Calculated properties

According to rev-vdW-DF2, Al(hfac)I2 adsorbed on Al/Cu-terminated θ-CuAl2(101) (hfac: hexafluoroacetylacetonate) (remark: some starts fell apart, so it may be short-lived) has a d_max(Al-O) within the adsorbate of 1.89 Å, a d_max(O-C) within the adsorbate of 1.48 Å, a longest C–C bond in the adsorbed species of 1.52 Å and a d_max(C-F) within the adsorbate of 1.37 Å.